DFT results

Crystal & Functional & Result \\
\hline
oxygen adsorbed on a single atomic layer of rhodium on ruthenium (0001) subjected to +3% strain & RPA (VASP) & O adsorption energy at 1/4 ML coverage -1.83 eV; adsorption energy of oxygen on increasing the coverage from 1/4 to 1/2 ML -1.44 eV \\
niobium (110) surface with adsorbed O atoms & HSE06 (our DFT code, free layers: 2, k points: 12, layers: 4, vacuum ang: 17) & O adsorption energy at 1/4 ML coverage -4.92 eV; adsorption energy of oxygen on increasing the coverage from 1/4 to 1/2 ML -4.64 eV; differential O chemisorption energy (1/2 → 1 ML) -3.85 eV; work function change at 1/4 ML -0.25 eV \\
O on Os–Ru–Os(0001) under -2% strain & PET-MAD (a learned potential) & O adsorption energy at 1/4 ML coverage -3.30 eV; adsorption energy of oxygen on increasing the coverage from 1/4 to 1/2 ML -3.01 eV; differential O chemisorption energy (1/2 → 1 ML) -2.41 eV; wavenumber of the perpendicular mode of adsorbed O at 1/4 ML 539 cm-1 \\
Σ3(111) boundary in molybdenum containing an interstitial sulfur impurity at site 1 & r²SCAN (our DFT code, on a learned potential's structure) & specific GB resistivity γ 1.071 fΩ m² \\
P_Si defect coordinated to 3 Ti and 3 Si at site 4 in plane 2 of Si/a-Ti$_{0.50}$Si$_{0.50}$ junction sample 17 & a tunnelling model on HSE06 with spin–orbit coupling & log₁₀(ρ$_{c}$ in Ω·cm²) -9.14 \\
oxygen adsorbed on Al(111) strained by -3% & HSE06 (VASP) & O adsorption energy at 1/4 ML coverage -4.25 eV; adsorption energy of oxygen on increasing the coverage from 1/4 to 1/2 ML -4.52 eV; differential O chemisorption energy (1/2 → 1 ML) -4.69 eV; work function change at 1/4 ML 0.40 eV \\
Si diffusion at the SiO$_{2}$/Si(001) interface via the CH$_{2}$–Si⁴⁺–SiH$_{2}$ path with both end groups replacing O (model A, around 19, ∠Si–O–Si = 144° and 155°) & PET-MAD (a learned potential) & formation energy with the atom's chemical potential taken in crystalline Si 2.98 eV; hop reaction energy (E$_{FS}$ − E$_{IS}$) -0.201 eV \\
a Σ3(111) grain boundary in Mo with C in hole 1, in a 3-fold cell & PET-MAD (a learned potential) & mean segregation energy ΔE$_{seg}$ per point defect -1.57 eV; excess volume V$_{ex}$ 0.272 Å \\
O on Ru–Pd–Ru(0001) under +5% strain & r²SCAN (VASP, free layers: 2, k points: 12, layers: 4) & O adsorption energy at 1/4 ML coverage -3.84 eV; wavenumber of the perpendicular mode of adsorbed O at 1/4 ML 418 cm-1 \\
B for Si in the film (site 7, with 6 Ti and 2 Si as neighbours) at a contact of amorphous Ti0.50Si0.50 on Si, sample 8 & DFT (r2SCAN) & excess volume introduced by the dopant -7.78 Å³; residual energy after dopant removal 0.00082 eV; absolute residual volume change after dopant removal 0.12 Å³ \\
Σ13(510) Mo grain boundary with S and C at interstitial sites 1 and 3, respectively & PET-MAD (a learned potential) & mean segregation energy ΔE$_{seg}$ per point defect -1.31 eV; interfacial energy of the grain boundary 0.0274 J m-2; excess volume V$_{ex}$ 0.809 Å \\
a Σ7(123) grain boundary in Rh & LDA (SIESTA, unrelaxed, basis: double-ζ polarised) & specific GB resistivity γ 0.4946 fΩ m² \\
O adsorbed on monolayer Li on Pt(111) & PET-MAD (a learned potential) & O adsorption energy at 1/4 ML coverage -4.17 eV; adsorption energy of oxygen on increasing the coverage from 1/4 to 1/2 ML -3.03 eV; differential O chemisorption energy (1/2 → 1 ML) -2.31 eV; wavenumber of the perpendicular mode of adsorbed O at 1/4 ML 340 cm-1 \\
a (10-14) grain boundary in Ru with S in hole 1 & r²SCAN (our DFT code, relaxing) & mean segregation energy ΔE$_{seg}$ per point defect -2.70 eV; excess volume V$_{ex}$ 0.565 Å; specific GB resistivity γ 0.6131 fΩ m² \\
sample 1 of the Ge/amorphous Ti$_{0.50}$Ge$_{0.50}$ junction with Ge replaced by Ga at site 7 of the film (neighbour shell of 7 Ti and 1 Ge) & a tunnelling model on r²SCAN (VASP, relaxed, datasets: semicore) & log₁₀(ρ$_{c}$ in Ω·cm²) -9.11 \\
oxygen on Mo(110) at +2.1% strain & BEEF-vdW (VASP, free layers: 2, k points: 12, layers: 4) & O adsorption energy at 1/4 ML coverage -4.13 eV; adsorption energy of oxygen on increasing the coverage from 1/4 to 1/2 ML -3.83 eV; differential O chemisorption energy (1/2 → 1 ML) -3.34 eV; wavenumber of the perpendicular mode of adsorbed O at 1/4 ML 453 cm-1 \\